Computed values

compound; space group; theory; remark; formation energy [eV atom⁻¹]
TiNi4Au; F-43m, #216; WC; doubtful: it includes the strain energy of another functional's geometry; -0.32
MnPt5; Amm2, #38; HSE06; doubtful: it includes the strain energy of another functional's geometry; -0.30
TiMoReS6; Cm, #8; PET-OMat-S (machine-learned potential); doubtful: it includes the strain energy of another functional's geometry; -0.86
Mn3NiAl4; C2/m, #12; PET-OMat-S (machine-learned potential); doubtful: it relaxed to a cell whose proportions differ from the given one's by over 8%; -0.36